{"compound": "B2 IrGa", "system": "on the lattice of IrAl", "method": "SevenNet-0 (machine-learned potential)", "bulk modulus [GPa]": 252}
{"compound": "Ti5CN4", "space_group": "R-3m", "method": "PET-OMat-S (machine-learned potential)", "volume [Å^3/atom]": 10}
{"compound": "Cu2GaAlTe4", "space_group": "I-4", "system": "+1.2% uniaxial strain along [100]", "method": "PBE+D3(BJ)", "hole eff. mass (directional harmonic avg.) [m_e]": 0.121}
{"compound": "Li2ZrWO6", "space_group": "R3", "method": "PET-OMat-S+D3(BJ) (machine-learned potential)", "Hill-averaged shear modulus G_H [GPa]": 77.39, "Hill-averaged Young's modulus [GPa]": 191.8, "single-crystal elastic constant C11 [GPa]": 215.8, "single-crystal elastic constant C12 [GPa]": 52.55, "single-crystal elastic constant C13 [GPa]": 84.62, "single-crystal elastic constant C33 [GPa]": 234.5}
{"compound": "PbSnO2", "system": "sheet, +4% biaxial strain in its plane", "method": "WC", "calculated minimum vertical band gap [eV]": 2.164}
{"compound": "K2NaCl3", "space_group": "I4/mmm", "method": "vdW-DF-cx", "volume [Å^3/atom]": 29}
{"compound": "CoCuAl", "space_group": "Pmmm", "method": "PBE", "net magnetization [μB per atom]": 0.4}
{"compound": "ZnCd5Te6", "space_group": "P31m", "system": "+2% biaxial strain in the (0001) plane, other dimensions held", "method": "PET-MAD-S 1.6 (machine-learned potential)", "E_strained − E_unstrained [meV/atom]": 7.153, "mean in-plane normal stress in the tension-positive convention [GPa]": 1.627}
{"compound": "Sn4GeSTe4", "space_group": "R3m", "method": "PET-OMat-S (machine-learned potential)", "bulk modulus [GPa]": 28}
{"compound": "Pb3SiSe", "space_group": "P3m1", "method": "PET-OMat-S (machine-learned potential)", "Hill-averaged shear modulus G_H [GPa]": 9.48, "Hill-averaged Young's modulus [GPa]": 25.40, "single-crystal elastic constant C11 [GPa]": 48.43, "single-crystal elastic constant C12 [GPa]": 25.36, "single-crystal elastic constant C13 [GPa]": 16.65, "single-crystal elastic constant C33 [GPa]": 31.59}
{"compound": "CdHgSSe", "space_group": "P3m1", "method": "r2SCAN+D3(BJ)", "remark": "doubtful: it includes the strain energy of another functional's geometry", "enthalpy of formation [eV per atom]": -0.5}
{"compound": "InAlPAs", "space_group": "Pmm2", "system": "+4.5% shear strain between [100] and [001]", "method": "PBE0", "calculated minimum vertical band gap [eV]": 2.461}
{"compound": "ZnHgSSe", "space_group": "R3m", "method": "Stillinger-Weber (force field)", "remark": "without LO-TO splitting", "highest Γ-point phonon frequency [cm⁻¹]": 408}
{"compound": "GaBNP", "space_group": "Pmn21", "method": "HSE06", "calculated electronic band gap [eV]": 1.8}
{"compound": "YLuAsBi", "space_group": "R3m", "method": "PBE", "enthalpy of formation [eV per atom]": -1.1}
{"compound": "Co2NiCu", "space_group": "P-6m2", "method": "PBE", "net magnetization [μB per atom]": 1.0}